First-principles data

Calculations on CaAg3Ta11O30 (R3) with r2SCAN yield a density of 8.46 g/cm³ and a cohesive energy of 6.91 eV/atom.
With RPA, on RPBE's structures, we obtain for the (001) orthorhombic Ca8Ni3Au5 surface (Cmm2, no. 35) (sites: 2) an adsorption energy of CO in the RPA of -1.40 eV.